At the GGA-PBEsol level, W₂InCsO₈ (space group #164) shows a calculated band gap of 4.68 eV.